Simulation summary

r2SCAN meta-GGA predicts that a Cu4Pt4Th3(0 1 1) slab in No. 71 (remark: on (011), nearest to Pt and Th) has an EFS(CH4 dissociation, adjacent fragments, r²SCAN) of 0.17 eV.

r2SCAN meta-GGA predicts that a Sn4Cu4Tb3(0 1 1) slab in No. 71 (remark: on (011), nearest to Sn and Tb) has an EFS(CH4 dissociation, adjacent fragments, r²SCAN) of 0.92 eV.

r2SCAN meta-GGA gives the (112) surface of ThIrP in I41md (remark: on the Ir side of (112), nearest to Ir) an EFS(CH4 dissociation, adjacent fragments, r²SCAN) of -0.56 eV.

r2SCAN meta-GGA gives a Ni2NdSb2(1 0 0) slab in No. 62 (remark: on (100), nearest to Ni) an EFS(CH4 dissociation, adjacent fragments, r²SCAN) of 1.28 eV.

r2SCAN meta-GGA predicts that a RhNiGe(11-21) slab in No. 189 (remark: on the NiGe side of (11−21), nearest to Ni) has an EFS(CH4 dissociation, adjacent fragments, r²SCAN) of -0.25 eV.

r2SCAN meta-GGA gives a BiPbNi2Sc2(0 0 1) slab in No. 115 (remark: on the Ni side of (001), nearest to Ni) an EFS(CH4 dissociation, adjacent fragments, r²SCAN) of -0.60 eV.